vdW-DF3-opt1 run on Sr2Pd4ZnGe3 [P-4m2] finished: theoretical band gap = 0.0 eV